{"formula": "CaSnO2", "case": "ultrathin sheet, biaxial in-plane strain ε = +0.8%", "xc": "HSE06@PBE", "electron affinity [eV]": 1.84}
{"formula": "VReS4", "case": "ultrathin sheet, biaxial in-plane strain ε = +2%", "xc": "DFT-PBEsol", "electron affinity [eV]": 4.69}
{"formula": "TiSn3S7Se", "case": "ultrathin sheet", "xc": "r²SCAN+SOC", "electron affinity [eV]": 5.97}
{"formula": "ordered InSe0.5S0.5", "case": "ultrathin sheet", "xc": "HSE06@PBE", "remark": "doubtful", "electron affinity [eV]": 3.99}